[LAK on r2SCAN geometries] amorphous In-Zn oxide (In:Zn = 1:2), Zn atom (bonded to 4 O; 3.60 Å from the defect) (the lower in coupling of 2 such) at an O vacancy holding one H (charge -1; as H on metal; the missing O was bonded to 1 In and 3 Zn; nearest metals In at 1.9 Å, Zn at 1.9 Å, Zn at 2.3 Å, Zn at 2.4 Å and Zn at 3.6 Å) (remark: such values missed their lab check; a learned potential made the glass; it may ionize in a larger cell; metals trap two of the electrons, and in HSE06 such forms are almost never as stable as charge +1): C_Q(⁶⁷Zn) = 23.0 MHz
[HSE06] ordinary Si–O bond in the vicinity of the interface of amorphous La₂O₃ on amorphous SiO₂, 2.7 Å into the amorphous SiO2 from interface 1, total charge 0, reaction: Si-O + a free H atom → Si• + H-O (remark: one path at one site in one model; an end point may not be fully relaxed; may include a change elsewhere in the stack; the path dips below its end; not checked against measurements): energy of the final state relative to the neutral site alone and a free H atom = 0.00 eV